At the r2SCAN with spin–orbit coupling level, L12 MgAg3 (r2SCAN structure) shows a mean Fermi velocity of 14.0 ×10⁵ m/s. At the r²SCAN level, an O atom (neighbours In at 2.08 Å (which has 5 O), In at 2.11 Å (4 O), In at 2.15 Å (5 O); 2.4 Å from the defect) at an O vacancy (charge 0; the missing O was bonded to 4 In; nearest metals In at 1.7 Å, In at 2.1 Å, In at 2.2 Å, In at 2.4 Å and Ga at 3.4 Å) in amorphous In-Ga-Zn-O (In:Ga:Zn = 3:1:2) (remark: not checked against measurements; a learned potential made the glass; includes a lasting rearrangement of the glass; with the core hole its sign may differ) shows an initial-state O 1s binding-energy shift (relative to its element's mean in the defect-free film) of -0.12 eV and an initial-state O 1s binding-energy shift (relative to the same atom without the defect) of -0.73 eV. According to r²SCAN, polar orthorhombic (Pca21) ZrO2 with Zn on 3.12% of the cation sites and W on 3.12% of the cation sites (stress-free, one quasi-random Zr30ZnWO64 cell) has a mean static permittivity (at fixed strain) of 27.4, a static permittivity along the long axis a (at fixed strain) of 22.5, a static permittivity along b (at fixed strain) of 29.5 and a static permittivity along the polar axis c (at fixed strain) of 30.2. At the DD-PBE0 on HSE06 geometries level, Mg on Si's site next to a vacancy of O in alpha-quartz SiO2 (P3221) (charge +1, spin 1/2, about C1 symmetry, nucleus: Si with 4 O at 1.58 to 1.81 Å, part of the defect, 5.81 Å from the atom with the most spin) (remark: HSE06, which gave the structure, may spread the hole too far) shows a net spin on the atom (in its Voronoi cell) of 0.000 electrons. According to HSE06+D3(BJ)//r2SCAN+rVV10, a 6-atom Mo cluster on hydroxylated α-Al2O3(0001), with 15.3 bridging OH per nm² (lowest form found, unreacted with the surface) (remark: the same calculation in r2SCAN+rVV10 missed its lab check; rests on an intact structure that is metastable against reacting with the surface) has a binding energy per atom against isolated adatoms (positive if bound) of 2.13 eV, a binding energy per atom against free atoms (positive if bound) of 2.88 eV and an energy to split into adsorbed clusters of 4 and 2 atoms of 3.78 eV. At the scalar-relativistic r2SCAN level, the rubidium–technetium neutral-atom pair in isolation (lowest electronic state found) shows a highest occupied orbital energy (0.8 Å apart) of -5.79 eV, a highest occupied orbital energy (0.9 Å apart) of -5.82 eV, a highest occupied orbital energy (1 Å apart) of -5.13 eV, a highest occupied orbital energy (1.1 Å apart) of -5.13 eV, a highest occupied orbital energy (1.2 Å apart) of -5.27 eV and a highest occupied orbital energy (1.3 Å apart) of -4.32 eV. According to r2SCAN + transition-state theory with a kT/h prefactor, an O vacancy near the interface of orthorhombic Hf0.5Zr0.5O2(100) on amorphous SiO2 (3.0 Å into the orthorhombic Hf0.5Zr0.5O2 from interface 1, total charge +1, reaction: H in the O vacancy → the vacancy + H on a nearby anion) (remark: one path at one site in one model; not checked against measurements) has a log10 of the zero-point-corrected forward rate per second (at 125 °C) of -26.3, a log10 of the zero-point-corrected forward rate per second (at 400 °C) of -10.1, a log10 of the zero-point-corrected reverse rate per second (at 125 °C) of -0.4 and a log10 of the zero-point-corrected reverse rate per second (at 400 °C) of 5.2. According to r2SCAN+rVV10, the reaction N-H* + MoCp2H2 → N-MoH2(C5H5)* + CpH (MoCp2H2 = bis(cyclopentadienyl)dihydridomolybdenum) on AlN(0001) with 3/4 ML NH2 and 1/4 ML NH3 on the top-layer Al atoms (1.00 nm² cell) (remark: not checked against measurements; other bonds change too; the polar slab has an unscreened field) has a reaction energy (from the separated reactants to the separated products) of 1.02 eV. At the RPBE//rev-vdW-DF2 level, the reaction Mo((CH3)3CN)2(N(CH3)2)2* → Mo((CH3)3CN)2(CH3NCH2)(N(CH3)2)* + H* on Mo(110) precovered with 4.6 O per nm² (1.75 nm² cell) (remark: the reactant is unbound in this method, so this means little) shows an activation barrier from the adsorbed reactant of 0.50 eV. According to r2SCAN+rVV10 on rescaled rev-vdW-DF2 geometries, Pd(111) with one Pd atom 4.5 Å below the surface replaced by Si (remark: the same calculation in rev-vdW-DF2 missed its lab check on pure metals) has a substitution energy (Si taken from solid Si, Pd returned to solid Pd) of -2.00 eV. According to HSE06 on r2SCAN geometries, Sb solute atom at an C lattice site, coherent TB on (111), in carbon (C) (Fd-3m, no. 227) (charge +1) (remark: not checked against measurements) has a segregation energy (on the site nearest the fault plane, negative if bound) of -0.437 eV. At the scalar-relativistic PBE0 level, the aluminum–gold neutral-atom pair in isolation (lowest electronic state found, head-on collision, by centre-of-mass energy) (remark: not checked against measurements) shows a distance of closest approach (at 1 eV) of 1.752 Å, a distance of closest approach (at 3 eV) of 1.675 Å, a distance of closest approach (at 10 eV) of 1.513 Å, a distance of closest approach (at 30 eV) of 1.303 Å, a distance of closest approach (at 100 eV) of 1.045 Å and a distance of closest approach (at 300 eV) of 0.804 Å. According to HSE06 on r2SCAN geometries, an In atom (neighbours O at 2.18, 2.21, 2.24 and 2.36 Å; H at 2.04 Å; nearest metal Zn at 2.98 Å; 2.04 Å from the defect) with the most spin in its sphere at an O vacancy holding one H (charge 0; as H on metal; the missing O was bonded to 1 In and 2 Zn; nearest metals Zn at 1.8 Å, Zn at 2.0 Å, In at 2.1 Å, In at 3.2 Å and Zn at 3.3 Å) in amorphous In-Zn oxide (In:Zn = 1:2) (remark: not checked against measurements; a learned potential made the glass; it may ionize in a larger cell; this method's Ga and In couplings were 30 to 70% too small in two measured radicals; the isotropic part lacks core polarization; this form is never the stable one in HSE06) has an isotropic ¹¹⁵In hyperfine coupling of 2635 MHz, a principal ¹¹⁵In hyperfine value (smallest in size) of 2584 MHz, a principal ¹¹⁵In hyperfine value (middle in size) of 2589 MHz and a principal ¹¹⁵In hyperfine value (largest in size) of 2732 MHz. At the DD-r2SCAN level, a Co_Zr center in m-zirconia (net spin 4 μB at charge -1 and 3 μB at charge -2) (remark: such values missed their lab check) shows a vertical emission energy if radiative (electron capture at charge -1) of 2.54 eV and a vertical photoionization energy (electron release from charge -2) of 4.58 eV. At the HSE06 on r2SCAN geometries level, an O atom (bonded to 3 In; 2.95 Å from the defect) at an O vacancy holding one H (charge +1; as H on metal; the missing O was bonded to 4 In; nearest metals In at 1.8 Å, In at 2.6 Å, In at 2.6 Å, In at 3.6 Å and In at 3.6 Å) in In2O3 (amorphous) (remark: such values missed their lab check; a learned potential made the glass; includes a lasting rearrangement of the glass) shows a quadrupole coupling C_Q of ¹⁷O of 5.62 MHz. According to optB88-vdW//rev-vdW-DF2, an adlayer of atomic O on Al-terminated Al3Ta(110) (1.4 nm² cell) (remark: not checked against measurements; lies above a mixture of thinner and denser layers in rev-vdW-DF2) has a mean formation energy per adsorbate (4.3 per nm², against O2(g)) of -4.23 eV, a mean formation energy per adsorbate (8.6 per nm², against O2(g)) of -4.14 eV and a mean formation energy per adsorbate (10.8 per nm², against O2(g)) of -4.16 eV.